Ir6NiRu in Cmmm by N12 (remark: doubtful: it includes the strain energy of another functional's geometry) => ΔE_mix vs. I4/mmm Ir3Ni and I4/mmm Ir3Ru 11.90 meV per atom